First-principles data

PET-MAD-S 1.6 (machine-learned potential) gives a (110)-oriented surface of Li2CuGe (F-43m) (film thickness 4.2 Å) a γ_surf of 0.79 J/m^2.
GGA-PBEsol gives a (11-20)-oriented surface of KMgAs (P6_3mc) (film thickness 8.9 Å) a γ_surf of 0.33 J/m^2.
GGA-PBE gives a (11-20)-oriented surface of Pb2PF (R-3m) (film thickness 4.2 Å) a γ_surf of 0.24 J/m^2.
Tersoff (force field) gives the (10-10) surface of wurtzite ZnO (P63mc) (14.0 Å film) a γ_surf of 0.59 J/m^2.
GGA-PBEsol predicts that a (100)-oriented surface of ordered Si0.5Ge0.5O2 (P2_1) (film thickness 8.8 Å) (remark: doubtful: it includes the strain energy of another functional's geometry) has a γ_surf of 1.20 J/m^2.
MACE-MPA-0 (machine-learned potential) predicts that a (11-20)-oriented surface of CuGaOS (P3m1) (film thickness 5.2 Å) has a γ_surf of 0.09 J/m^2.
MACE-MPA-0 (machine-learned potential) predicts that a (110)-oriented surface of orthorhombic tridymite (SiO2) (C222_1) (film thickness 13.1 Å) has a γ_surf of 1.69 J/m^2. In the lab, SiO2 (phase not stated) shows a mean surface energy of 0.307 J/m² (silica).
GGA-PBEsol gives the (010) surface of Lu2AlGaB8 (Amm2) (13.8 Å film) a γ_surf of 2.97 J/m^2.
PBEsol+D3(BJ) predicts that a (100)-oriented surface of ε-Cu3Sn (Pmmn) (film thickness 8.5 Å) (remark: doubtful: it includes the strain energy of another functional's geometry) has a γ_surf of 1.87 J/m^2.
r²SCAN gives a (010)-oriented surface of ordered Zr0.5Ti0.5FeH (Amm2) (film thickness 9.0 Å) (remark: doubtful: it includes the strain energy of another functional's geometry) a γ_surf of 1.48 J/m^2.
GGA-PBEsol predicts that the (11-20) surface of PbCdSSe (R3m) (4.0 Å film) has a γ_surf of 0.18 J/m^2.
GGA-PBE gives a (100)-oriented surface of Sr2TiSnO6 (I4/m) (film thickness 5.7 Å) a γ_surf of 0.80 J/m^2.